{"formula": "tetragonal BaIrSn3 intermetallic", "sg": "I4mm", "case": "(001) surface plane, a half layer of Ba termination above Ir", "xc": "DFT-r2SCAN", "WF [eV]": 1.93}
{"formula": "monoclinic Y3BiO3 (yttrium bismuth oxide)", "sg": "C2/m", "case": "(100) surface plane, O termination above YBi", "xc": "DFT-r2SCAN", "WF [eV]": 2.17}
{"formula": "monoclinic Ti8C2N3", "sg": "C2/m", "case": "(221) surface plane, Ti8C2N3 termination above Ti8C2N3", "xc": "DFT-r2SCAN", "WF [eV]": 3.64}
{"formula": "cubic Li3Pd intermetallic", "sg": "Fm-3m", "case": "(111) surface plane, Li termination above Li and Pd", "xc": "DFT-r2SCAN", "WF [eV]": 2.90}
{"formula": "hexagonal LaCo3Ga2 intermetallic", "sg": "P6/mmm", "case": "(10-10) surface plane, a half layer of Co termination above LaCoGa2", "xc": "DFT-r2SCAN", "WF [eV]": 3.82}
{"formula": "tetragonal ScSn2 intermetallic", "sg": "I41/amd", "case": "(103) surface plane, Sn termination above Sn, Sn and Sc", "xc": "DFT-r2SCAN", "WF [eV]": 4.34}
{"formula": "rhombohedral Y3ScAl8 intermetallic", "sg": "R3m", "case": "(01-12) surface plane, 2 Y termination above 2 Al", "xc": "DFT-r2SCAN", "WF [eV]": 3.14}
{"formula": "pyrite-type PtAs2", "case": "(100) surface plane, As termination above Pt", "xc": "DFT-r2SCAN", "WF [eV]": 5.12}
{"formula": "MnFeAl2", "sg": "Pmmm", "case": "(010) surface, ending in 2 Al over MnFe", "xc": "DFT-r2SCAN", "WF [eV]": 3.62}
{"formula": "tetragonal Tb2Cu2In intermetallic", "sg": "P4/mbm", "case": "(110) surface plane, a half layer of Tb termination above 2 In", "xc": "DFT-r2SCAN", "WF [eV]": 3.85}
{"formula": "trigonal Ti8Al4CO3", "sg": "P-3m1", "case": "(10-11) surface plane, Ti termination above Al, Ti, C, Ti, Al, O and Ti", "xc": "DFT-r2SCAN", "WF [eV]": 3.46}
{"formula": "hexagonal BaPd3Sn2 intermetallic", "sg": "P6mm", "case": "(0001) surface plane, 2 Sn termination above Ba", "xc": "DFT-r2SCAN", "WF [eV]": 4.09}
{"formula": "cubic WMo3 intermetallic", "sg": "Fm-3m", "case": "(100) surface plane, a half layer of Mo termination above WMo", "xc": "DFT-r2SCAN", "WF [eV]": 3.59}
{"formula": "hexagonal Nb3VSe6 (niobium vanadium selenide)", "sg": "P6322", "case": "(10-10) surface plane, Nb2VSe4 termination above Nb2VSe4", "xc": "DFT-r2SCAN", "WF [eV]": 4.40}
{"formula": "cubic GdPt4In intermetallic", "sg": "F-43m", "case": "(111) surface plane, a half layer of In termination above Pt", "xc": "DFT-r2SCAN", "WF [eV]": 4.12}
{"formula": "tetragonal Sr2AuGa7 intermetallic", "sg": "P4mm", "case": "(001) surface plane, a half layer of Sr termination above Ga, 2 Ga and Au", "xc": "DFT-r2SCAN", "WF [eV]": 2.22}